We ran r²SCAN+rVV10 on wurtzite AlN with O on 6.25% of the anion sites and compensating vacancies on 2.08% of the cation sites ((0001) film at 0% biaxial strain, Al47N45O3 cell, lowest unconstrained path found for polarization reversal in 48 formula units) and found that its volume per cation site (at the transition state) is 21.00 Å³, its c/a ratio (at the transition state) is 1.622 and its computed band gap (at the transition state) is 4.07 eV.

When the ligand transfer F* + AlCl(CH3)2 → CH3* + AlFCl(CH3), which hands CH3 to a top In atom (originally bonded to 6 F; already with 2 CH3 in place of as many F) on InF3(01-12) surface (1.17 nm^2 surface supercell) is calculated with r²SCAN+rVV10 (remark: not checked against measurements), the adsorption energy before reaction (negative if bound) is -2.64 eV.

When a bilayer of GaSe-type GaInS2 (S-In-Ga-S from the bottom) on GaSe in AbbA CbbC stacking (stacking order: bottom → top, anions: uppercase, in-plane lattices: strained to match) is calculated with HSE06 on r²SCAN+rVV10 geometries (remark: not checked against measurements), the computed band gap is 1.96 eV.

We ran DD-PBE0 on HSE06 geometries on the Li_Al-Ti_Al complex in wurtzite AlN [#186] (charge +1, spin 1, about C1 symmetry, nucleus: N with 3 Al at 1.89 to 1.90 Å and 1 Li at 2.28 Å, 3.45 Å from the atom with the most spin) (remark: the ground state is unsure) and found that its isotropic ¹⁴N hyperfine coupling a is 9.92 MHz, its axial ¹⁴N hyperfine coupling b (A∥ = a + 2b) is 17.0 MHz, its quadrupole coupling eQVzz/h of ¹⁴N is 5.41 MHz and its net spin on the atom (in its Voronoi cell) is 0.730 electrons.

When the band of the B-O stretch of OH bonded to B (mixed with the B-O stretch of O bonded to B and Si; one mode per cell) at the reacting site after the step B-O-H* + Hf(NMe2)4 → B-O-Hf(NMe2)3* + HNMe2 (earlier: BCl3 binds at O-H and loses Cl as HCl, then H2O replaces the grafted group's Cl with OH, releasing HCl (twice)) on Q³ α-cristobalite SiO2(101) surface (4.9 SiOH nm⁻²) (supercell cross-section 1.6 nm²) is calculated with rev-vdW-DF2 (remark: not checked against measurements; the product may have lower forms), the infrared intensity (per cell, field normal to the surface) is 68 km/mol.

We ran HSE06 on r²SCAN geometries on an O atom (bonded to 1 In and 2 Ga; 3.35 Å from the defect) at an O vacancy (charge 0; the missing O was bonded to 2 Ga and 2 Zn; nearest metals Ga at 1.3 Å, Zn at 1.8 Å, Zn at 2.0 Å, Ga at 2.4 Å and Ga at 3.2 Å) in amorphous InGaZnO_x (In/Ga/Zn molar ratio 1/2/1) (remark: such values missed their lab check; a learned potential made the glass; includes a lasting rearrangement of the glass; the sign means little, as η is near 1) and found that its quadrupole coupling C_Q of ¹⁷O is 3.53 MHz.

We ran RPBE on r²SCAN geometries on Pd_W in W [#223] (lowest-energy inequivalent site) (remark: not checked against measurements) and found that its solution energy (against bulk Pd) is 0.58 eV.

When Mn on Hf's site in monoclinic HfO2 [P21/c] (charge -2, 5 unpaired electrons, no free-carrier scattering, averaged over directions) is calculated with HSE06 (partly with r²SCAN force constants) + T-matrix and Boltzmann transport (remark: the same calculation in r2SCAN missed its lab check on dopants that give free carriers; the defect's scattering is probably a little low; leaves out scattering by the defect's spin or reorientation; the host's anharmonic force constants fit less well than usual), the threshold defect concentration (lowering the lattice thermal conductivity at 300 K by 10%) is 8e+19 cm⁻³.

We ran LAK on r²SCAN geometries on an In atom (bonded to 6 O at 2.07 to 2.47 Å) in amorphous In-Ga oxide (In:Ga = 2:1) (defect-free, quenched sample 7) (remark: such values missed their lab check, which had only other elements; a learned potential made the glass; the sign means little, as η is near 1) and found that its quadrupole coupling C_Q of ¹¹⁵In is 243 MHz.

We ran HSE06 (relaxed in HSE06) on interstitial H in amorphous In-Sn oxide (In:Sn = 9:1) (153-atom sample no. 4) (remark: a learned potential made the glass; not checked against measurements; the RPA puts such levels lower in energy) and found that its transition level below conduction band (+1/-1, between each charge's most stable site, counting only the hydride at -1) is -1.31 eV and its transition level below conduction band (+1/-1, between each charge's most stable site) is -1.12 eV.

We ran DD-r²SCAN on the O_N-V_N complex in beta-N4Si3 [#176] (at N sites with 3 Si neighbors (average 1.73 Å) and 3 Si neighbors (average 1.74 Å), spin moment 1 μB in the +1 charge state and 0 μB in the 0 charge state) (remark: one charge is never the lowest (negative U); such values missed their lab check) and found that its vertical emission energy if radiative (electron capture at charge +1) is 3.49 eV, its vertical photoionization energy (electron release from charge 0) is 5.71 eV, its vertical emission energy if radiative (hole capture at charge 0) is 1.24 eV and its vertical photoionization energy (hole release from charge +1) is 3.47 eV.

When *MoO2Br2 → *MoO2Br + *Br on Mo(321) predosed with hydrogen to 10.8 atoms nm⁻² (cell cross-section 1.11 nm^2) is calculated with optB88-vdW//rev-vdW-DF2 (remark: the same calculation in rev-vdW-DF2 missed its lab check on clean surfaces' barriers; it may split as it lands; a ligand has nearly left the adsorbed molecule; the layer rearranges into a higher form than its reference, and a lower one may exist), the activation barrier from the adsorbed reactant is 0.16 eV.